compound & symmetry & case & theory & surface energy per unit area [J m⁻²] \\
\hline
Bi$_{2}$O$_{5}$S(10-1) surface & P1 & - & r2SCAN+rVV10 & 0.56 \\
Mg$_{2}$Ni$_{2}$H$_{5}$ (magnesium nickel hydride) & P4/mmm & (102) surface plane, treated as non-magnetic & DFT-PBEsol & 0.78 \\